Simulation summary

DD-PBE0 on HSE06 geometries run on bixbyite In2O3 [Ia-3], C on O's site next to interstitial H, charge 0, spin 1/2, about C1 symmetry, nucleus: In with 5 O at 2.14 to 2.26 Å and 1 C at 2.20 Å, 2.2 Å from the atom with the most spin (remark: this charge is never the stable one) finished: C_Q(¹¹⁵In) = -283 MHz, ∫(ρ↑ − ρ↓) dV over the atom's Voronoi cell = 0.014 electrons
rev-vdW-DF2 run on Cu₁ on 1.5% biaxially strained (tensile) graphene (remark: the same calculation in r2SCAN+rVV10 missed its lab check on metal adatoms) finished: adatom adsorption energy, E_ads = E(slab+atom) − E(slab) − E(atom) = -0.453 eV
DD-PBE0 on HSE06 geometries run on baddeleyite-type hafnium dioxide, substitutional Nb impurity at the Hf site complexed with a substitutional Zr impurity at the Hf site, charge 0, spin 1/2, about C1 symmetry, nucleus: Zr with 7 O at 2.04 to 2.27 Å, part of the defect, 3.92 Å from the atom with the most spin finished: ∫(ρ↑ − ρ↓) dV over the atom's Voronoi cell = 0.010 electrons
HSE06-D3(BJ)//r²SCAN+rVV10 with a CCSD(T) cluster correction run on OH-terminated α-cristobalite SiO2(101) with 4.9 OH nm⁻² as single silanols, reaction O-Sn(iPr)(NMe2)2* + H2O → O-Sn(iPr)(NMe2)(OH)* + HNMe2 (co-reactant's ligand exchange; following O-H* + Sn(iPr)(NMe2)3 → O-Sn(iPr)(NMe2)2* + HNMe2; the grafted Sn is bonded to one O of the surface), 1.63 nm² supercell (remark: not checked against measurements) finished: reactant adsorption energy (negative if bound) = -0.65 eV, reaction energy from separated reactants to separated products = -0.06 eV, ΔE (separated reactants → adsorbed products, before desorption) = -0.66 eV, energy cost of releasing the product molecule from the surface into the gas phase = 0.60 eV
PBEsol ΔSCF on r²SCAN+rVV10 geometries run on bare GaN(10-10), C atom (in CH3; bonded to 3 H, and to Ga of the surface; one of 2 alike) of reacted AlMe3 (split into CH3Al (on Ga and N) and 2 × CH3 (on Ga)), coverage 1.01 per nm² (remark: its lab check passed, but had no case like this; other products may be lower) finished: C 1s binding energy (referenced to the vacuum level of the adsorbate-free surface, calibrated to one measured line) = 288.52 eV
HISS run on a Ge dangling bond (backed by two Si and one Ge) with added F near the interface of SiO2 on relaxed Si0.5Ge0.5(001), 0.5 Å into the Si0.5Ge0.5 from interface 2 (remark: one site in one model; the site was built around H, so may be tight; a lower structure may be missing; not checked against measurements) finished: ΔE_rxn for passivation at E_F = (E_C + E_V)/2 of Si0.5Ge0.5 (molecular F2 reservoir, negative = exothermic) = -4.09 eV, reaction energy for defect + HF → passivated defect + 1/2 H2 (negative if exothermic), Fermi level at midgap of Si0.5Ge0.5 = -1.05 eV
r2SCAN run on amorphous gallium-zinc oxide (1:5 Ga:Zn), Zn atom (bonded to 5 O; 2.78 Å from the defect) at interstitial H (charge +1; as a hydroxyl; nearest metals Zn at 2.4 Å, Zn at 2.5 Å, Zn at 2.6 Å, Zn at 2.8 Å and Zn at 2.8 Å) (remark: such values missed their lab check; a learned potential made the glass) finished: ⁶⁷Zn quadrupole coupling constant (C_Q) = -26.0 MHz, quadrupolar asymmetry parameter η_Q = 0.69
r²SCAN+rVV10 run on bare Ru(0001), band of the symmetric Ru-N stretch of NH2 bonded to two Ru (one mode per cell) at the reacting site before the step NH2* → NH* + H* (earlier: NH2 is adsorbed alone), 1.0 nm² cell (remark: not checked against measurements) finished: infrared intensity I_⊥ (per cell, field perpendicular to the surface plane) = 0.5 km/mol
HSE06 run on film of SiO2 on (001) Si0.75Ge0.25 fully strained to Si, Ge atom (bonded to 2 Si at 2.38 to 2.39 Å and 1 Ge at 2.42 Å; 2.3 Å from the defect's centre; 7.7 Å into the Si0.75Ge0.25 from the other interface) at a Si vacancy (charge -1; spin moment 1 μB; 8.9 Å into the Si0.75Ge0.25 from the interface) in a stack (remark: one small model of the interface; the alloy is an ordered stand-in) finished: IAO partial charge on Ge in the ground state = -0.10 e
binary-encounter-Bethe (BEB) theory on G0W0 levels//ωB97X-D3(BJ) run on gaseous nPr, name: propyl radical (remark: this method missed its lab check) finished: peak electron-impact total ionization cross section (TICS) = 8.96 Å²
HSE06 run on F on Se's site in free-standing monolayer WSe2 (2H) under 4% biaxial tension finished: thermodynamically stable charge state with the Fermi level at mid-gap = 0.00 e, most positive stable charge state = 1 e, most negative stable charge state = 0.00 e
harmonic transition-state theory on optB88-vdW//rev-vdW-DF2 run on H abstraction from adsorbed Mo((CH3)3CN)2(N(CH3)2)2, giving Mo((CH3)3CN)2(CH3NCH2)(N(CH3)2)* and H*, on Mo(110) at a CN precoverage of 4.6 nm⁻², surface cell area 1.75 nm² (remark: the same calculation in rev-vdW-DF2 missed its lab check on clean surfaces' barriers; the layer rearranges into a higher form than its reference, and a lower one may exist; the surface itself rearranges) finished: log10 k_b (s⁻¹ per site, unit coverages) at 300 °C = 2.9
HSE06 on r²SCAN geometries run on a-InGaZnO4, In atom (bonded to 5 O; 3.45 Å from the defect) at an O vacancy with one H 2.1 Å away (charge -1; as H on metal; the missing O was bonded to 1 Ga and 2 Zn; the metals nearest to the vacant site are Zn at 1.4 Å, Ga at 1.6 Å, Zn at 2.8 Å, Zn at 3.4 Å and Zn at 3.6 Å) (remark: such values missed their lab check, which had only other elements; a learned potential made the glass; metals trap two of the electrons, and in HSE06 such forms are almost never as stable as charge +1) finished: nuclear quadrupole interaction constant C_Q(¹¹⁵In) = -214 MHz
r²SCAN on r²SCAN+rVV10 geometries run on clean, distorted cubic TaN(100) surface, adsorbed atomic O, adsorption density 0.65 nm⁻² (remark: the thin slab distorts; the surface is metastable, as it has a lower form; a lower magnetic state wasn't used; a bond of the surface opens) finished: Φ (with adsorbate) = 3.47 eV
RPBE on r²SCAN+rVV10 geometries run on short-circuited Rh(111)/Hf0.5Zr0.5O2(111)/Rh(111) capacitor with the film in the ferroelectric Pca2_1 phase, 6 cation planes thick, ordered alloy, fcc Rh strained to fit the film, abrupt single-domain model, polarization counted from cubic fluorite, with 1/2 O removed and 1/2 F added for each outermost cation at its top interface, at the top electrode (remark: the same calculation in r2SCAN+rVV10 missed its lab check; includes any change in the interface's bonding) finished: change in electron Schottky barrier height on polarization reversal (P away from minus toward the electrode) = -0.23 eV
r2SCAN run on amorphous gallium-zinc oxide (2:1 Ga:Zn), O atom (bonded to 2 Ga and 1 Zn; 2.73 Å from the defect) at interstitial H (charge +1; as a hydroxyl; nearest metals Ga at 2.4 Å, Zn at 2.5 Å, Zn at 2.6 Å, Ga at 2.8 Å and Ga at 3.1 Å) (remark: such values missed their lab check; a learned potential made the glass) finished: ¹⁷O quadrupole coupling C_Q (eQV_zz/h) = 4.75 MHz, quadrupolar asymmetry parameter η_Q = 0.86
PBEsol on r²SCAN geometries run on (110) face of RuAl with no adsorbed species, recoil ejection of Ru from the surface, kick along the outward normal to the Ru atom, which has 4 Ru-Ru and 6 Ru-Al bonds to the surface and is outermost, 1.00 nm² cell at 0 K (remark: not checked against measurements) finished: energy cost of removing a neutral ruthenium atom with all atomic positions fixed = 8.58 eV
LAK on r²SCAN geometries run on amorphous In-Ga-Zn-O (In:Ga:Zn = 1:2:1), In atom (with a share of the trapped electrons; neighbours O at 2.07, 2.16 and 2.23 Å; nearest metal Ga at 2.64 Å; 1.25 Å from the defect) at an O vacancy (charge 0; the missing O was bonded to 1 In, 1 Ga and 1 Zn; nearest metals In at 1.3 Å, Ga at 1.7 Å, Zn at 3.2 Å, In at 3.4 Å and Zn at 3.5 Å) (remark: such values missed their lab check, which had only other elements; a learned potential made the glass; includes a lasting rearrangement of the glass) finished: nuclear quadrupole interaction constant C_Q(¹¹⁵In) = -403 MHz, quadrupolar asymmetry parameter η_Q = 0.73
HSE06 run on luzonite Ga0.75Al0.25As, substitutional Bi impurity at the Ga site, ordered alloy finished: PL band width W(300 K) for hole capture by the 0 state = 0.19 eV
r2SCAN run on amorphous In-Ga-Zn-O (In:Ga:Zn = 2:3:1), O atom (bonded to 2 In and 1 Ga at 1.82 to 2.21 Å), quenched structure 6, no defects (remark: such values missed their lab check; a learned potential made the glass) finished: ¹⁷O quadrupole coupling C_Q (eQV_zz/h) = 5.30 MHz, quadrupolar asymmetry parameter η_Q = 0.30
HSE06 on r²SCAN geometries run on amorphous indium-gallium oxide (2:1 In:Ga), O atom (bonded to 2 In and 1 Ga; 1.98 Å from the defect) at interstitial H (charge +1; as a hydroxyl; nearest metals In at 2.5 Å, In at 2.7 Å, Ga at 2.7 Å, In at 2.7 Å and In at 2.9 Å) (remark: such values missed their lab check; a learned potential made the glass) finished: ¹⁷O quadrupole coupling C_Q (eQV_zz/h) = 4.08 MHz
r2SCAN run on wurtzite beryllia [#186], substitutional B impurity at the Be site complexed with a vacancy on the Be sublattice, charge -1, atom: O with 1 B at 1.42 Å and 2 Be at 1.62 Å, 1.4 Å from the defect finished: net Bader charge on O in the ground state = -1.66 e, Bader charge difference Δq of O (defective minus pristine crystal) = 0.06 e
r2SCAN run on amorphous In-Ga-Zn-O (In:Ga:Zn = 5:1:3), Zn atom (bonded to 5 O; 3.98 Å from the defect) at an O vacancy (charge +2; the missing O was bonded to 2 In and 2 Zn; nearest metals In at 2.1 Å, Zn at 2.2 Å, In at 2.6 Å, Zn at 2.8 Å and In at 3.4 Å) (remark: such values missed their lab check; a learned potential made the glass; the sign means little, as η is near 1) finished: ⁶⁷Zn quadrupole coupling constant (C_Q) = -12.6 MHz, quadrupolar asymmetry parameter η_Q = 0.98
ωB97X-D3(BJ) run on transition state of the gas-phase ligand metathesis of In(CH3)3 with SnCl4 yielding In(CH3)2Cl and Sn(CH3)Cl3, singlet-state reaction finished: unsigned imaginary frequency ν_i = 98 cm-1, Hirshfeld fragment charge (first reactant) = -0.04 e